Simulation summary

Q: What does HLE17 give for a Fe_Ti center in 1T-S2Ti (x_Fe = 25%)?
A: The total spin magnetic moment of the cell is 2.086 μB and the largest single-site spin moment (m_max) is 2.631 μB.

Q: What does PBEsol give for Ir3Sc4 [R-3m]?
A: The average volume per atom is 18.2 A^3/atom.

Task: estimate the r²SCAN+SOC result for the (110) surface of BPd2 [Pnnm] (3.5 Å thick film).
Answer: electron work function 4.50 eV

Q: What does PET-OMat-S (machine-learned potential) give for In substituting for Ir in Ba4IrO6 [R-3c] (1 in 4)?
A: The ΔE_sub is -1.94 eV.

Task: estimate the PBEsol result for the (100) surface of AlNi2Ti2 [P4/mbm] (6.7 Å thick film).
Answer: near-Fermi-level density of states (DOS, window half-width ≈ 0.2 eV) 1.073 states/eV per atom

Task: estimate the r2SCAN result for a Vac_Ni× center (site 1 of 2) in Ni2TeY2 [P-6m2] (35-atom supercell).
Answer: average nearest-neighbor outward relaxation at the defect site -0.064 Å and maximum host-atom displacement 0.064 Å

Q: What does r2SCAN give for a Mo_Zr center in ordered Hf1.5Zr0.5N [P-3m1] (1 out of 6)?
A: The near-Fermi-level density of states (DOS, window half-width ≈ 0.4 eV) is 0.580 states/eV per atom.

Q: What does PBEsol give for CGe2Si2 [Cm] (remark: without LO-TO splitting)?
A: The highest optical phonon frequency at Γ is 733 cm^-1.

Task: estimate the vdW-DF3-opt2 result for the (11-20) surface of CaSnN2 [R-3m] (13.2 Å film).
Answer: ionization energy 4.08 eV

Task: estimate the HSE06 result for In substituting for Zn in Mg5ZnO6 [R32] (1 in 4).
Answer: calculated width of the largest electronic gap close to E_F 3.929 eV and calculated energy separation between the highest filled and lowest empty states 0.000 eV

Q: What does r2SCAN give for a Na_Sr center in ordered Sr0.5Ca0.5Ga2 [F-43m] (x_Na = 25%)?
A: The near-Fermi-level density of states (DOS, window half-width ≈ 0.4 eV) is 0.421 states/eV per atom.

Task: estimate the RPA@r²SCAN result for Cd2GeO6Si [R3].
Answer: mixing enthalpy with respect to R-3 CdSiO3 and R-3 CdGeO3 1.379 meV/atom